Computed values

Within ωB97M-V//r2SCAN+rVV10 with a CCSD(T) cluster correction, the etch step (*O)3Si(OH) + HF(g) + NH3(g) → (*O)3SiF + H2O(g) + NH3(g) (HF replacing OH, with NH3 as the proton's relay) on hydroxylated low-cristobalite SiO2(101) with 4.9 non-geminal silanols per nm² (surface unit cell of 1.63 nm²) (remark: r2SCAN+rVV10 missed its lab check on barriers; a higher saddle may lie on the way; the saddle covers only a later part of the step) is found to have a relative energy of the transition state, with the separated reactants as zero of -0.46 eV.